Relaxed structures from a DFT study of these cases:
- Co(CO)3(NO) adsorbed on a full inhibitor layer of butanethiol (bound by BuSH → C4H9S* + ½ H2; 6.1 per nm²) on bare Cu(111)
- the reaction Co(CO)3(NO) → Co(CO)3* + NO* at a full inhibitor layer of butanethiol (bound by BuSH → C4H9S* + ½ H2; 6.1 per nm²) on bare Cu(111)
- the reaction [C4H9S]* + Co(CO)3(NO) → [C4H9S]Co(CO)2(NO)* + CO at a full inhibitor layer of butanethiol (bound by BuSH → C4H9S* + ½ H2; 6.1 per nm²) on bare Cu(111)
- the reaction Co(CO)3(NO) → Co(CO)2(NO)* + CO* at a full inhibitor layer of butanethiol (bound by BuSH → C4H9S* + ½ H2; 6.1 per nm²) on bare Cu(111)
- Co(CO)3(NO) adsorbed on a full inhibitor layer of butanethiol (bound by BuSH → C4H9S* + ½ H2; 6.1 per nm²), less one molecule per cell, on bare Cu(111)
- the reaction [C4H9S]* + Co(CO)3(NO) → [C4H9S]Co(CO)2(NO)* + CO at a full inhibitor layer of butanethiol (bound by BuSH → C4H9S* + ½ H2; 6.1 per nm²), less one molecule per cell, on bare Cu(111)
- the reaction Co(CO)3(NO) → Co(CO)2(NO)* + CO* at a full inhibitor layer of butanethiol (bound by BuSH → C4H9S* + ½ H2; 6.1 per nm²), less one molecule per cell, on bare Cu(111)
- the reaction Co(CO)3(NO) → Co(CO)3* + NO* at a full inhibitor layer of butanethiol (bound by BuSH → C4H9S* + ½ H2; 6.1 per nm²), less one molecule per cell, on bare Cu(111)

They can include metastable forms and reference structures, such as a clean host or a free molecule. Learned potentials proposed many of the starting structures, and made any amorphous part.

A slab (C35CoCu108H72NO4S8), relaxed in r2SCAN+rVV10 with the first 54 atoms held:
229
Lattice="13.0813 0 0 -6.5407 11.3288 0 0 0 30" pbc="T T F"
Cu 2.907 0 6
Cu 7.267 0 6
Cu 11.628 0 6
Cu 0.727 1.259 6
Cu 5.087 1.259 6
Cu 9.448 1.259 6
Cu -1.454 2.518 6
Cu 2.907 2.518 6
Cu 7.267 2.518 6
Cu 0.727 3.776 6
Cu 5.087 3.776 6
Cu 9.448 3.776 6
Cu -1.454 5.035 6
Cu 2.907 5.035 6
Cu 7.267 5.035 6
Cu -3.634 6.294 6
Cu 0.727 6.294 6
Cu 5.087 6.294 6
Cu -1.454 7.553 6
Cu 2.907 7.553 6
Cu 7.267 7.553 6
Cu -3.634 8.811 6
Cu 0.727 8.811 6
Cu 5.087 8.811 6
Cu -5.814 10.07 6
Cu -1.453 10.07 6
Cu 2.907 10.07 6
Cu 1.454 0 8.056
Cu 5.814 0 8.056
Cu 10.174 0 8.056
Cu -0.727 1.259 8.056
Cu 3.634 1.259 8.056
Cu 7.994 1.259 8.056
Cu 1.454 2.518 8.056
Cu 5.814 2.518 8.056
Cu 10.174 2.518 8.056
Cu -0.727 3.776 8.056
Cu 3.634 3.776 8.056
Cu 7.994 3.776 8.056
Cu -2.907 5.035 8.056
Cu 1.454 5.035 8.056
Cu 5.814 5.035 8.056
Cu -0.727 6.294 8.056
Cu 3.634 6.294 8.056
Cu 7.994 6.294 8.056
Cu -2.907 7.553 8.056
Cu 1.454 7.553 8.056
Cu 5.814 7.553 8.056
Cu -5.087 8.811 8.056
Cu -0.727 8.811 8.056
Cu 3.634 8.811 8.056
Cu -2.907 10.07 8.056
Cu 1.454 10.07 8.056
Cu 5.814 10.07 8.056
Cu 10.896 1.239 10.076
Cu 2.189 1.263 10.125
Cu 6.53 1.265 10.123
Cu 0.024 2.498 10.083
Cu 4.345 2.522 10.13
Cu 8.705 2.52 10.091
Cu 6.537 3.732 10.124
Cu -2.176 3.769 10.078
Cu -0.015 5.02 10.107
Cu 4.346 4.998 10.098
Cu 8.716 5.038 10.106
Cu -2.19 6.288 10.11
Cu 2.194 6.283 10.129
Cu 6.528 6.271 10.081
Cu 0.009 7.528 10.099
Cu 4.355 7.539 10.087
Cu 8.712 7.53 10.092
Cu -2.176 8.804 10.098
Cu 2.181 8.8 10.148
Cu 6.521 8.834 10.137
Cu -4.378 10.067 10.109
Cu -0.001 10.051 10.093
Cu 4.355 10.074 10.094
Cu -2.175 11.306 10.102
Cu 2.171 11.313 10.08
Cu 6.553 11.294 10.12
Cu 2.194 3.77 10.176
Cu -1.437 2.508 12.046
Cu 11.625 0.022 12.129
Cu 0.755 1.232 12.138
Cu 5.107 1.276 12.132
Cu 9.525 1.304 12.09
Cu 9.471 3.755 12.086
Cu 7.282 5.042 12.111
Cu 0.742 6.271 12.148
Cu 5.06 6.267 12.096
Cu -1.437 7.502 12.106
Cu 7.134 7.519 12.079
Cu -3.574 8.829 12.077
Cu 2.895 10.192 12.145
Cu -3.627 11.296 12.115
Cu 0.679 11.304 12.083
Cu 0.695 3.73 12.153
Cu 5.09 3.764 12.193
Cu -1.43 5.04 12.172
Cu -3.676 6.381 12.201
Cu 2.897 7.515 12.203
Cu 0.754 8.802 12.167
Cu 5.032 8.83 12.161
Cu -1.452 10.101 12.181
Cu 7.337 2.48 12.29
Cu 2.891 2.563 12.298
Cu 2.895 5.018 12.303
Cu -5.77 9.993 12.363
C 3.972 5.836 13.695
S 8.323 0.989 13.912
S -2.94 5.109 13.888
S -4.718 8.279 13.88
S -0.684 8.881 13.929
S 3.478 8.941 13.914
S -0.018 0.145 13.961
S 3.799 1.176 13.95
S 6.558 4.053 13.97
C -0.116 3.656 14.237
Co 1.241 4.777 14.259
O -0.977 3.007 14.686
O 4.169 6.032 14.827
N 1.231 6.3 14.874
H 6.444 6.213 15.063
H 5.854 1.347 15.208
H 10.028 2.081 15.195
H -1.159 6.028 15.224
H 5.454 8.409 15.202
H -4.264 10.206 15.213
H 0.972 1.916 15.256
C 6.89 5.256 15.332
H 7.976 5.38 15.334
H -2.983 9.012 15.32
H 1.108 9.608 15.347
C 4.823 1.63 15.432
C 8.971 1.901 15.384
H 8.451 2.862 15.4
C 2.234 3.992 15.434
C -2.228 5.905 15.397
H -2.68 6.896 15.443
C 4.579 9.033 15.4
C -4.066 9.151 15.368
C 0.023 9.678 15.446
H 4.906 10.075 15.423
H -0.257 10.728 15.389
C 0.724 0.887 15.484
H 4.787 2.715 15.477
O 1.518 7.159 15.609
H 1.667 0.377 15.653
H 11.877 1.041 16.438
O 2.792 3.637 16.378
H -2.08 4.095 16.542
H 9.294 0.162 16.607
H 5.277 4.583 16.571
C 6.358 4.728 16.649
C -4.671 8.608 16.646
H 7.319 8.61 16.559
C -0.176 0.764 16.695
H 7.68 0.835 16.728
C 4.292 1.002 16.705
H 3.209 1.136 16.75
C 8.738 1.107 16.653
C -2.502 5.098 16.65
H 3.749 7.546 16.713
H -0.262 7.952 16.693
C 3.855 8.632 16.675
C -0.481 9.02 16.716
H 2.84 9.036 16.659
H -2.07 11.251 16.697
H 9.5 4.966 16.785
H 8.7 7.558 16.767
H -1.569 9.107 16.775
H 6.792 3.741 16.851
H 6.338 11.046 17.012
H 0.111 2.69 17.613
H 6.195 6.64 17.618
C 0.329 1.64 17.843
H 10.21 2.161 17.813
C 6.648 5.662 17.82
H -0.827 5.861 17.76
H -4.666 10.415 17.823
H 1.421 1.572 17.898
H 5.99 1.558 17.925
C 9.151 1.893 17.894
H 4.67 2.704 17.946
H 8.606 2.845 17.916
C -1.913 5.772 17.886
H 7.727 5.836 17.897
H 5.629 8.894 17.877
C 4.562 9.132 17.932
C -4.256 9.4 17.885
H -3.169 9.522 17.896
H 1.231 9.633 17.866
C 4.896 1.636 17.956
H -2.293 6.798 17.958
C 0.141 9.635 17.966
H 4.5 10.225 17.972
H -0.149 10.687 18.038
H -1.813 4.002 19.137
H 5.045 4.954 19.099
C 6.126 5.112 19.14
H 9.429 0.174 19.193
C 4.365 1.015 19.241
C 8.9 1.131 19.188
C -0.266 1.247 19.188
H 11.725 1.3 19.176
C -2.224 5.015 19.17
H 4.081 7.444 19.202
H 0.1 7.864 19.214
C 3.972 8.532 19.2
H 7.305 8.603 19.225
C -4.692 8.737 19.185
C -0.254 8.898 19.238
H 7.836 0.916 19.317
H 3.279 1.126 19.306
H 9.777 4.925 19.32
H -4.237 7.748 19.29
H 2.905 8.754 19.281
H -1.953 11.275 19.293
H 0.007 0.219 19.445
H 6.589 4.148 19.372
H -1.341 8.868 19.36
H 0.09 1.898 19.989
H -1.805 5.517 20.043
H 6.335 5.793 19.968
H 4.8 1.49 20.123
H 9.233 1.702 20.058
H 4.463 8.921 20.096
H -4.398 9.334 20.052
H 0.167 9.377 20.125

A slab (C35CoCu108H72NO4S8), relaxed in r2SCAN+rVV10 with the first 54 atoms held:
229
Lattice="13.0813 0 0 -6.5407 11.3288 0 0 0 30" pbc="T T F"
Cu 2.907 0 6
Cu 7.267 0 6
Cu 11.628 0 6
Cu 0.727 1.259 6
Cu 5.087 1.259 6
Cu 9.448 1.259 6
Cu -1.454 2.518 6
Cu 2.907 2.518 6
Cu 7.267 2.518 6
Cu 0.727 3.776 6
Cu 5.087 3.776 6
Cu 9.448 3.776 6
Cu -1.454 5.035 6
Cu 2.907 5.035 6
Cu 7.267 5.035 6
Cu -3.634 6.294 6
Cu 0.727 6.294 6
Cu 5.087 6.294 6
Cu -1.454 7.553 6
Cu 2.907 7.553 6
Cu 7.267 7.553 6
Cu -3.634 8.811 6
Cu 0.727 8.811 6
Cu 5.087 8.811 6
Cu -5.814 10.07 6
Cu -1.453 10.07 6
Cu 2.907 10.07 6
Cu 1.454 0 8.056
Cu 5.814 0 8.056
Cu 10.174 0 8.056
Cu -0.727 1.259 8.056
Cu 3.634 1.259 8.056
Cu 7.994 1.259 8.056
Cu 1.454 2.518 8.056
Cu 5.814 2.518 8.056
Cu 10.174 2.518 8.056
Cu -0.727 3.776 8.056
Cu 3.634 3.776 8.056
Cu 7.994 3.776 8.056
Cu -2.907 5.035 8.056
Cu 1.454 5.035 8.056
Cu 5.814 5.035 8.056
Cu -0.727 6.294 8.056
Cu 3.634 6.294 8.056
Cu 7.994 6.294 8.056
Cu -2.907 7.553 8.056
Cu 1.454 7.553 8.056
Cu 5.814 7.553 8.056
Cu -5.087 8.811 8.056
Cu -0.727 8.811 8.056
Cu 3.634 8.811 8.056
Cu -2.907 10.07 8.056
Cu 1.454 10.07 8.056
Cu 5.814 10.07 8.056
Cu 2.186 1.248 10.123
Cu 10.906 1.242 10.071
Cu 6.53 1.276 10.127
Cu 0.028 2.5 10.102
Cu 4.347 2.518 10.089
Cu 8.704 2.523 10.095
Cu 6.544 3.735 10.116
Cu -2.179 3.772 10.089
Cu 2.183 3.757 10.122
Cu -0.009 5.014 10.093
Cu 4.352 5.025 10.133
Cu 8.718 5.044 10.109
Cu -2.187 6.29 10.132
Cu 2.192 6.282 10.096
Cu 6.519 6.264 10.094
Cu 0.004 7.531 10.087
Cu 4.357 7.534 10.115
Cu 8.718 7.517 10.099
Cu -2.176 8.799 10.109
Cu 6.524 8.827 10.144
Cu -4.38 10.057 10.127
Cu -0.003 10.053 10.083
Cu 4.347 10.069 10.095
Cu -2.181 11.304 10.096
Cu 2.173 11.309 10.078
Cu 6.553 11.288 10.126
Cu 2.177 8.8 10.151
Cu 11.606 0.019 12.111
Cu 5.082 1.291 12.123
Cu 9.52 1.307 12.067
Cu -1.432 2.514 12.061
Cu 5.07 3.769 12.128
Cu 9.462 3.76 12.1
Cu 7.293 5.012 12.113
Cu 0.749 6.28 12.096
Cu -1.416 7.501 12.143
Cu 7.175 7.502 12.063
Cu -3.575 8.797 12.087
Cu -3.629 11.267 12.137
Cu 0.656 11.322 12.063
Cu 0.75 1.239 12.151
Cu 2.899 2.568 12.188
Cu 0.719 3.753 12.187
Cu -1.369 5.041 12.158
Cu 2.9 5.022 12.204
Cu 5.063 6.281 12.185
Cu 2.842 7.469 12.175
Cu 0.723 8.811 12.165
Cu 5.037 8.845 12.154
Cu -1.455 10.121 12.159
Cu 2.859 10.189 12.17
Cu -3.654 6.336 12.273
Cu 7.335 2.461 12.355
Cu 7.299 9.99 12.421
S 8.396 0.826 13.9
S 3.673 1.176 13.902
S -2.765 5.012 13.9
S -4.726 8.291 13.9
S -0.749 8.896 13.931
S 3.486 8.905 13.867
S -0.069 0.157 13.962
S 6.595 3.942 13.961
C 5.077 6.443 14.028
Co 1.364 5.055 14.236
C 0.212 3.725 14.277
O -0.561 3.022 14.795
C 2.863 4.4 14.807
H 5.461 0.3 15.238
H 10.253 1.611 15.197
O 5.156 6.564 15.163
H -3.725 10.028 15.218
H 5.427 2.073 15.257
H 8.873 2.707 15.301
H 7.287 5.844 15.275
H -1.64 6.603 15.291
H 0.672 10.278 15.288
C 4.818 1.173 15.361
H 1.258 1.591 15.365
C 9.173 1.663 15.353
H 8.436 4.523 15.368
C 7.376 4.768 15.419
N 0.951 6.098 15.423
H 1.082 8.571 15.432
C -3.932 8.975 15.419
H 5.36 9.011 15.354
C 0.257 9.279 15.44
C 0.759 0.642 15.549
O 3.711 4.02 15.492
C -2.438 5.889 15.5
H -2.97 8.473 15.494
C 4.32 9.324 15.458
H 4.3 10.413 15.518
H -3.359 6.439 15.704
H -5.014 11.224 15.719
H 3.359 7.629 16.377
H 12.054 1.368 16.505
H -1.16 4.461 16.495
O 0.823 6.448 16.539
H 7.343 9.287 16.546
C 8.739 1.005 16.647
H 5.657 4.363 16.641
C -4.8 8.73 16.637
C 3.64 8.653 16.64
H 3.479 0.223 16.74
C -0.179 0.721 16.737
H 7.644 0.954 16.682
C 4.043 1.155 16.665
H 3.31 1.964 16.663
H 10.212 4.178 16.726
C 6.744 4.297 16.711
C -2.112 4.966 16.659
H 7.999 7.671 16.664
H -1.103 8.211 16.711
C -0.584 9.173 16.701
H -1.364 9.941 16.692
H 2.556 11.3 16.668
H 6.985 3.239 16.849
H 2.711 9.175 16.874
H 5.96 11.056 16.959
H 5.48 8.124 17.605
H 10.336 1.887 17.781
H 5.527 2.22 17.791
H 0.878 2.286 17.767
H 6.891 6.136 17.797
H 5.663 0.481 17.923
C 4.942 1.304 17.89
C 9.256 1.744 17.877
H 8.822 2.749 17.906
C 7.214 5.097 17.92
H -1.25 6.47 17.925
C 4.537 8.614 17.873
C -4.096 9.091 17.941
H -3.807 10.146 17.92
C 0.563 1.254 17.962
H 8.309 5.115 17.953
C -2.05 5.728 17.981
H -3.162 8.528 18.011
H 0.978 8.479 17.993
C 0.248 9.291 17.977
H 0.821 10.223 17.956
H 1.485 0.679 18.097
H -2.982 6.286 18.132
H 4.797 9.636 18.176
H 3.612 6.865 18.749
H -0.866 4.256 19.037
C 3.891 7.881 19.04
H 7.195 9.397 19.127
H 9.397 0.017 19.181
C 8.945 1.013 19.175
C -0.257 1.19 19.244
C 4.155 1.36 19.193
H 11.929 1.809 19.179
H 3.459 2.203 19.188
H 5.574 4.522 19.216
C 6.667 4.545 19.23
C -1.801 4.807 19.167
H 7.861 7.769 19.244
C -4.955 8.827 19.169
C -0.594 9.237 19.246
H 3.568 0.451 19.35
H 7.866 0.888 19.308
H 10.475 4.074 19.273
H -1.115 8.281 19.334
H -1.349 10.026 19.26
H 7.015 3.522 19.402
H 2.983 8.39 19.373
H 12.503 0.166 19.454
H 4.569 7.814 19.894
H 9.327 1.556 20.043
H 0.323 1.538 20.101
H 4.818 1.478 20.052
H 6.979 5.151 20.083
H -1.732 5.366 20.102
H -4.433 9.107 20.087
H 0.029 9.357 20.135

A slab (C32Cu108H72S8), relaxed in r2SCAN+rVV10 with the first 54 atoms held:
220
Lattice="13.0813 0 0 -6.5407 11.3288 0 0 0 27.5" pbc="T T F"
Cu 2.907 0 6
Cu 7.267 0 6
Cu 11.628 0 6
Cu 0.727 1.259 6
Cu 5.087 1.259 6
Cu 9.448 1.259 6
Cu -1.454 2.518 6
Cu 2.907 2.518 6
Cu 7.267 2.518 6
Cu 0.727 3.776 6
Cu 5.087 3.776 6
Cu 9.448 3.776 6
Cu -1.454 5.035 6
Cu 2.907 5.035 6
Cu 7.267 5.035 6
Cu -3.634 6.294 6
Cu 0.727 6.294 6
Cu 5.087 6.294 6
Cu -1.454 7.553 6
Cu 2.907 7.553 6
Cu 7.267 7.553 6
Cu -3.634 8.811 6
Cu 0.727 8.811 6
Cu 5.087 8.811 6
Cu -5.814 10.07 6
Cu -1.453 10.07 6
Cu 2.907 10.07 6
Cu 1.454 0 8.055
Cu 5.814 0 8.055
Cu 10.174 0 8.055
Cu -0.727 1.259 8.055
Cu 3.634 1.259 8.055
Cu 7.994 1.259 8.055
Cu 1.454 2.518 8.055
Cu 5.814 2.518 8.055
Cu 10.174 2.518 8.055
Cu -0.727 3.776 8.055
Cu 3.634 3.776 8.055
Cu 7.994 3.776 8.055
Cu -2.907 5.035 8.055
Cu 1.454 5.035 8.055
Cu 5.814 5.035 8.055
Cu -0.727 6.294 8.055
Cu 3.634 6.294 8.055
Cu 7.994 6.294 8.055
Cu -2.907 7.553 8.055
Cu 1.454 7.553 8.055
Cu 5.814 7.553 8.055
Cu -5.087 8.811 8.055
Cu -0.727 8.811 8.055
Cu 3.634 8.811 8.055
Cu -2.907 10.07 8.055
Cu 1.454 10.07 8.055
Cu 5.814 10.07 8.055
Cu 6.523 1.25 10.109
Cu 2.168 1.255 10.136
Cu 10.886 1.262 10.115
Cu -0.009 2.505 10.088
Cu 4.354 2.513 10.077
Cu 8.71 2.503 10.092
Cu 2.183 3.76 10.087
Cu 6.548 3.758 10.126
Cu 10.9 3.756 10.126
Cu -0.035 5.028 10.1
Cu 4.362 5.036 10.086
Cu 8.703 5.029 10.124
Cu -2.186 6.288 10.112
Cu 2.178 6.303 10.07
Cu 6.536 6.286 10.107
Cu -0.013 7.545 10.083
Cu 4.373 7.54 10.126
Cu 8.724 7.531 10.11
Cu -2.19 8.795 10.142
Cu 2.164 8.811 10.119
Cu 6.535 8.814 10.131
Cu -4.357 10.062 10.101
Cu -0.004 10.058 10.085
Cu 4.356 10.057 10.083
Cu -6.524 11.32 10.118
Cu -2.18 11.31 10.096
Cu 2.189 11.31 10.118
Cu 5.071 1.282 12.136
Cu 9.428 3.726 12.102
Cu 0.74 3.811 12.085
Cu 5.057 3.776 12.089
Cu 2.888 5.072 12.095
Cu 0.752 6.27 12.098
Cu 2.871 7.508 12.121
Cu 7.267 7.52 12.115
Cu -1.449 10.124 12.149
Cu -3.626 11.306 12.127
Cu 0.701 11.29 12.092
Cu 5.085 11.31 12.071
Cu 9.493 1.248 12.17
Cu 0.752 1.299 12.196
Cu -1.442 2.523 12.194
Cu 7.247 2.52 12.181
Cu 2.892 2.64 12.156
Cu -1.396 5.024 12.191
Cu 7.285 5.032 12.197
Cu -3.631 6.302 12.175
Cu 5.065 6.304 12.2
Cu -1.422 7.487 12.161
Cu -3.604 8.798 12.163
Cu 0.73 8.783 12.16
Cu 5.125 8.819 12.174
Cu -5.81 10.139 12.188
Cu 2.901 10.07 12.179
S 8.089 1.323 13.931
S 3.583 1.416 13.899
S -2.832 5.123 13.941
S -0.766 8.895 13.922
S 5.914 5.176 14.005
S -4.973 9.001 13.954
S 3.769 8.97 13.973
S -0.439 1.747 14.078
H -0.247 4.043 14.8
H 1.324 3.215 14.852
H 5.51 2.447 14.951
H -3.433 10.531 15.009
C 0.262 3.12 15.095
H 5.955 7.3 15.148
H 5.471 10.218 15.136
H 3.946 11.114 15.076
H 0.967 10.02 15.171
C 4.717 1.789 15.311
H 9.64 2.542 15.308
H 8.022 3.268 15.347
H 7.51 6.463 15.266
H -2.753 7.1 15.291
C 4.391 10.136 15.273
C 8.574 2.326 15.411
C -2.344 6.1 15.437
H -1.253 6.179 15.434
C 6.428 6.337 15.352
H 0.99 8.267 15.443
C 0.345 9.148 15.388
C -4.02 9.691 15.382
H 5.161 0.826 15.581
H -3.33 8.903 15.69
H 3.695 3.439 16.213
H -5.518 10.97 16.227
C 3.95 2.403 16.466
C -4.919 10.102 16.529
H -1.11 10.226 16.543
H 2.999 1.873 16.602
C 0.054 2.832 16.57
H 9.134 5.277 16.602
C -0.488 9.329 16.644
C 4.03 9.608 16.647
H 8.806 0.611 16.676
H 7.198 1.303 16.705
C 8.262 1.561 16.682
C -2.87 5.451 16.702
H 4.939 5.666 16.746
C 6.029 5.785 16.705
H -1.182 8.489 16.745
H 2.942 9.523 16.733
H 0.595 1.918 16.846
H -1.007 2.621 16.754
H -2.413 4.463 16.824
H 6.454 4.781 16.826
H 4.419 8.588 16.755
H 7.458 9.294 16.759
H -0.014 4.901 17.142
H 1.574 4.178 17.288
C 0.508 3.989 17.454
H -3.385 11.229 17.535
H 5.677 2.915 17.649
H 5.653 10.6 17.647
H 10.696 0.166 17.683
H 6.091 7.68 17.727
C 4.743 2.357 17.768
H 7.586 6.78 17.807
H -3.065 7.287 17.802
H 1.054 10.274 17.813
C -4.095 10.429 17.774
C 4.573 10.485 17.771
C 8.623 2.355 17.934
H 9.696 2.58 17.922
H 8.115 3.326 17.904
C -2.607 6.3 17.943
C 6.497 6.672 17.855
C 0.357 9.435 17.91
H 5.035 1.318 17.967
H -1.529 6.479 18.043
H 0.974 8.534 18.011
H -3.484 9.557 18.035
H 0.986 0.381 18.746
H 3.65 3.935 18.777
C 0.247 3.723 18.93
C 3.957 2.901 18.952
C -4.945 10.831 18.971
H 3.052 2.31 19.116
H -0.813 3.523 19.106
C 4.268 9.911 19.148
H -1.105 10.529 19.082
C 8.263 1.625 19.22
H 8.864 5.491 19.152
C -3.141 5.664 19.22
C 6.081 6.121 19.212
C -0.495 9.624 19.158
H 8.795 0.674 19.294
H 7.192 1.407 19.26
H 0.804 2.848 19.274
H 4.993 6.08 19.297
H -1.178 8.782 19.298
H 4.729 8.927 19.272
H 3.191 9.785 19.293
H -5.627 10.024 19.255
H -2.666 4.699 19.406
H 6.457 5.103 19.355
H 0.538 4.569 19.556
H -4.325 11.067 19.839
H 4.545 2.878 19.872
H 4.64 10.556 19.947
H 6.459 6.735 20.032
H 8.518 2.218 20.101
H -2.959 6.299 20.089
H 0.12 9.711 20.056

A slab (C35CoCu108H72NO4S8), relaxed in r2SCAN+rVV10 with the first 54 atoms held:
229
Lattice="13.0813 0 0 -6.5407 11.3288 0 0 0 30" pbc="T T F"
Cu 2.907 0 6
Cu 7.267 0 6
Cu 11.628 0 6
Cu 0.727 1.259 6
Cu 5.087 1.259 6
Cu 9.448 1.259 6
Cu -1.454 2.518 6
Cu 2.907 2.518 6
Cu 7.267 2.518 6
Cu 0.727 3.776 6
Cu 5.087 3.776 6
Cu 9.448 3.776 6
Cu -1.454 5.035 6
Cu 2.907 5.035 6
Cu 7.267 5.035 6
Cu -3.634 6.294 6
Cu 0.727 6.294 6
Cu 5.087 6.294 6
Cu -1.454 7.553 6
Cu 2.907 7.553 6
Cu 7.267 7.553 6
Cu -3.634 8.811 6
Cu 0.727 8.811 6
Cu 5.087 8.811 6
Cu -5.814 10.07 6
Cu -1.453 10.07 6
Cu 2.907 10.07 6
Cu 1.454 0 8.056
Cu 5.814 0 8.056
Cu 10.174 0 8.056
Cu -0.727 1.259 8.056
Cu 3.634 1.259 8.056
Cu 7.994 1.259 8.056
Cu 1.454 2.518 8.056
Cu 5.814 2.518 8.056
Cu 10.174 2.518 8.056
Cu -0.727 3.776 8.056
Cu 3.634 3.776 8.056
Cu 7.994 3.776 8.056
Cu -2.907 5.035 8.056
Cu 1.454 5.035 8.056
Cu 5.814 5.035 8.056
Cu -0.727 6.294 8.056
Cu 3.634 6.294 8.056
Cu 7.994 6.294 8.056
Cu -2.907 7.553 8.056
Cu 1.454 7.553 8.056
Cu 5.814 7.553 8.056
Cu -5.087 8.811 8.056
Cu -0.727 8.811 8.056
Cu 3.634 8.811 8.056
Cu -2.907 10.07 8.056
Cu 1.454 10.07 8.056
Cu 5.814 10.07 8.056
Cu 10.865 1.216 10.067
Cu 2.198 1.268 10.123
Cu 6.527 1.251 10.131
Cu 0.014 2.497 10.055
Cu 4.345 2.533 10.129
Cu 8.711 2.526 10.086
Cu -2.181 3.783 10.075
Cu 2.164 3.754 10.136
Cu 6.537 3.758 10.107
Cu 4.386 5.025 10.077
Cu 8.716 5.034 10.117
Cu -2.172 6.283 10.131
Cu 2.158 6.299 10.108
Cu 6.546 6.296 10.084
Cu 0.007 7.519 10.126
Cu 4.352 7.523 10.104
Cu 8.723 7.543 10.089
Cu -2.19 8.799 10.125
Cu 2.164 8.784 10.148
Cu 4.344 10.041 10.07
Cu -4.387 10.076 10.133
Cu -0.004 10.058 10.101
Cu -2.186 11.314 10.085
Cu 2.162 11.294 10.085
Cu 6.541 11.306 10.115
Cu -0.024 5.038 10.162
Cu 6.531 8.823 10.166
Cu 11.582 2.418 11.981
Cu 2.994 5.05 12.027
Cu 0.787 1.271 12.116
Cu 5.088 1.291 12.132
Cu 9.424 1.255 12.109
Cu 9.458 3.734 12.132
Cu 7.323 5.042 12.123
Cu 5.11 6.313 12.135
Cu 7.241 7.511 12.116
Cu -3.611 8.838 12.139
Cu 2.875 10.104 12.138
Cu -1.464 10.154 12.127
Cu -3.631 11.312 12.128
Cu 0.719 11.287 12.15
Cu 5.006 11.282 12.089
Cu 7.276 2.568 12.162
Cu 0.724 3.732 12.176
Cu 5.111 3.754 12.188
Cu -3.625 6.381 12.15
Cu -1.42 7.491 12.151
Cu 2.897 7.458 12.203
Cu 0.726 8.773 12.173
Cu 5.051 8.793 12.154
Cu -1.495 5.017 12.315
Cu 0.757 6.224 12.338
Cu 2.889 2.658 12.367
Cu 7.231 10.127 12.374
N -0.734 3.437 13.39
S -0.189 0.351 13.906
S 3.709 1.213 13.926
S 8.007 1.271 13.915
S 6.023 4.957 13.933
S 8.109 8.574 13.91
S 3.531 8.845 13.908
S -0.796 8.99 13.885
S 9.874 5.162 13.971
Co 1.939 4.746 14.102
O -0.965 3.073 14.525
C 0.934 6.119 14.509
C 3.246 5.479 14.954
H 9.962 0.483 15.099
H 9.84 2.251 15.141
H 5.365 9.654 15.215
H 0.339 10.593 15.243
H 5.64 0.797 15.276
C 9.28 1.321 15.271
H 5.212 2.511 15.258
H -1.186 4.925 15.259
H -1.786 6.577 15.289
H -3.199 7.839 15.335
H 5.222 7.887 15.31
H 1.102 9.008 15.346
H 1.526 0.996 15.413
C 4.815 1.501 15.383
C 1.478 3.728 15.427
H 7.448 3.69 15.38
H 7.843 5.408 15.397
C -2.076 5.533 15.38
O 0.589 6.821 15.376
C 4.669 8.826 15.364
C 0.148 9.529 15.383
C 0.706 0.285 15.512
C 7.024 4.693 15.471
C -3.974 8.591 15.463
H -3.491 9.571 15.491
H -5.413 10.615 15.598
O 3.766 6.044 15.817
H -0.629 1.614 16.541
O 1.253 3.286 16.471
C 8.583 1.239 16.618
H 3.059 8.202 16.629
H -1.13 8.26 16.555
C 3.86 8.945 16.642
H 8.038 0.294 16.685
H 3.548 0.367 16.699
C -0.196 0.621 16.682
C 4.086 1.323 16.7
H 7.826 2.026 16.684
H 9.876 4.238 16.67
C 6.228 4.887 16.747
C -2.717 5.219 16.714
H 7.855 7.312 16.656
C 8.264 8.328 16.697
H 7.396 8.994 16.716
C -0.618 9.22 16.658
H 3.373 9.927 16.679
H 5.509 11.244 16.713
H 3.329 2.103 16.813
H 5.353 4.229 16.761
H 5.831 5.903 16.773
H -1.399 9.972 16.817
H 9.576 5.944 16.932
H -0.954 4.424 17.645
H 10.277 0.54 17.738
H 10.118 2.276 17.723
H 0.978 8.29 17.733
H 5.766 0.545 17.807
C 9.543 1.347 17.799
C -1.68 5.221 17.835
H -1.109 6.157 17.801
H 5.215 7.767 17.82
H 1.41 1.272 17.946
C 5.04 1.361 17.891
H 5.625 2.285 17.86
C 4.709 8.736 17.893
C 0.306 9.143 17.871
H 5.502 9.489 17.935
H 0.948 10.029 17.907
C 0.577 0.569 17.999
H 7.522 3.663 17.971
C 7.063 4.656 18.002
H 7.897 5.362 18.022
H -3.128 7.861 17.951
C -4.002 8.52 17.974
H -3.601 9.541 17.989
H -5.519 10.903 18.119
C 8.832 1.279 19.145
H -0.737 1.886 19.112
H 8.269 0.347 19.247
C -0.285 0.895 19.211
C 4.3 1.266 19.218
C -2.31 5.045 19.211
H 3.121 8.005 19.173
H -1.062 8.104 19.2
C 8.274 8.266 19.241
C 3.881 8.79 19.17
C -0.447 9.007 19.187
H 11.984 0.172 19.331
H 3.709 0.348 19.273
H 3.609 2.105 19.341
H 8.122 2.1 19.267
H 5.417 4.087 19.302
H 10.194 4.117 19.264
C 6.236 4.81 19.272
H 5.79 5.807 19.327
H 7.869 7.251 19.256
H 7.428 8.954 19.318
H 3.366 9.75 19.264
H -2.995 5.867 19.44
H -1.11 9.86 19.352
H 9.545 1.329 19.971
H -1.553 5.012 19.997
H 0.242 8.95 20.033
H 0.306 0.886 20.129
H 4.991 1.272 20.064
H -4.191 8.393 20.134
H 4.505 8.658 20.057
H 6.845 4.666 20.167
